Calculations on Cd₆HgS₃Se₄ in R3m, rhombohedral with r2SCAN yield an enthalpy of formation of -0.57 eV/atom.